At the r2SCAN on r2SCAN+rVV10 geometries level, a surface Cu atom (bonded to 9 Cu, and to O of the adsorbate; 0.1 Å above the adsorbate-free surface's top heavy atom; one of 2 alike) beside reacted SO2Cl2 (split into O2S (on Cu) and 2 × Cl (on Cu)) on uncovered (111) face of copper (surface coverage 1.14 nm⁻²) (remark: other products may be lower) shows a ground-state Bader charge of Cu of 0.18 e and a QTAIM charge of Cu in the presence of the core hole, including the hole's charge of 0.68 e.